{"compound": "CdZn4S4Te", "space_group": "R3m", "system": "+1% biaxial strain in the (0001) plane", "method": "PET-OMAD-S (machine-learned potential)", "E_strained − E_unstrained [meV atom⁻¹]": 1.648, "average in-plane stress (tensile positive) [GPa]": 1.189}